At the PET-OMat-S (machine-learned potential) level, cubic K₂OsBr₆ (Fm3̄m, No. 225) (ε_[001] = -2%, uniaxial) shows an energy relative to the unstrained cell of 0.398 meV/atom and a uniaxial stress, positive in tension of -0.189 GPa.

According to LDA, cubic ScF₃ (Pm3̄m, No. 221) (remark: doubtful) has a mean electron mass of 1.50 m_e.

According to PBE, ilmenite NaSbO3 (R-3) (+2.4% biaxial strain in the (0001) plane, other dimensions held) has a static permittivity of 9.

At the LDA level, orthorhombic GeSiO₄ (Cmmm, No. 65) (biaxially strained by +3% in the (001) plane, cell otherwise fixed) shows a calculated smallest direct gap of 2.762 eV.

At the r2SCAN level, cubic RbKAu₂ (Fm3̄m, No. 225) (remark: without LO-TO splitting) shows a top optical phonon of 99 cm-1.

According to PBE, Pb4HgSeTe4 (R3m) has a density of 8.049 g/cm³, a mean distance to the nearest neighbour of 3.108 Å, a lattice constant a of 4.558 Å, a lattice constant c of 55.69 Å and a mean distance from the Hg site to its 6 nearest neighbours of 3.092 Å.

According to PBE, cubic MgZn₃S₄ (P4̄3m, No. 215) (-1% isotropic strain within the (111) plane) has a lattice constant a of 5.484 Å, a density of 3.511 g/cm³, a mean distance to the nearest neighbour of 2.364 Å, a shortest distance from Zn to its first shell of neighbours of 2.354 Å, a longest distance from Zn to its first shell of neighbours of 2.365 Å and a strain normal to the (111) plane of 0.697 %.

According to HSE03, GeSi2N4 (R3m) has a calculated smallest direct gap of 3.638 eV.

At the r2SCAN level, hexagonal Co₂Ti₂SiGe (P6̄m2, No. 187) shows a density of states within about 0.2 eV of the Fermi level of 0.674 states/eV per atom, a spin polarisation near the Fermi level of 0.95 % and a largest spin moment on one atom of 1.892 μB.

At the PET-OMat-S (machine-learned potential) level, Mo7CrN8 (Cm) shows a lowest optical phonon at the zone centre (negative if imaginary) of -67.09 cm⁻¹.

At the PBEsol level, orthorhombic TiRuNi₂Si₈ (Cmmm, No. 65) (at 4 gigapascals) shows a volume of 14 Å³/atom.

At the PET-OMat-S (machine-learned potential) level, Ge3Si13 (Pm) (+1.5% biaxial strain in the (001) plane, other dimensions held) shows an energy relative to the unstrained cell of 6.005 meV/atom and a mean in-plane stress, positive in tension of 2.935 GPa.

According to HSE06@PBE, CdZnS2 (Pmn21) has a calculated smallest direct gap of 2.365 eV.

At the PBE level, defect chalcopyrite ZnGa2Se4 (I-4) (+2% biaxial strain in the (001) plane) shows a volume of 26 Å³/atom.

According to HSE06, trigonal Bi₃Te₂O (P3̄m1, No. 164) has a calculated band gap of 0.0 eV.

According to LDA, tetragonal Zr₂CO (P4/mmm, No. 123) has a volume of 12 Å³/atom.

At the PBEsol level, 4H-Ge (-1.5% isotropic strain within the (0001) plane) shows a lowest optical phonon at the zone centre (negative if imaginary) of 46.27 cm⁻¹.

According to LDA, Ta5Nb5Si6 (I-4) (remark: doubtful: it includes the strain energy of another functional's geometry) has an energy of formation of -0.7 eV/atom.

According to B3PW91, rhombohedral BiSbS₃ (R3m, No. 160) has a calculated smallest direct gap of 1.204 eV.

At the EAM (force field) level, orthorhombic CoNiCu (Imm2, No. 44) shows a volume of 11 Å³/atom.

At the PBE level, tetragonal ZnIn₂ (I4/mcm, No. 140) (ε_[001] = +2.4%, uniaxial) shows a lattice constant a of 6.986 Å, a lattice constant c of 5.710 Å, a density of 7.031 g/cm³, a mean distance to the nearest neighbour of 2.950 Å, a shortest distance from In to its first shell of neighbours of 2.997 Å and a longest distance from In to its first shell of neighbours of 3.726 Å.

According to PET-OMat-S (machine-learned potential), orthorhombic Pb₆Sn₂Se₃Te₅ (Amm2, No. 38) (+0.5% isotropic strain within the (001) plane) has a volume of 33 Å³/atom.

At the PBEsol level, TiSiGe (C2/m) shows a volume of 15 Å³/atom.

According to PBE, trigonal ScCuS₂ (P3m1, No. 156) (at 6 gigapascals) has a change in volume of -5.978 %.